actinium copper cobalt oxide Ac3Cu2CoO9 (#164) by r2SCAN+U -> energy of formation -2.41 eV per atom
ScSe3O9 (#9) by r²SCAN -> energy of formation -1.24 eV per atom
Pd-Ag-Zn compound PdAgZn2 (#123) by r²SCAN -> energy of formation -0.30 eV per atom
Nb-Mo-Zn compound NbMoZn4 (#216) by r²SCAN -> energy of formation -0.16 eV per atom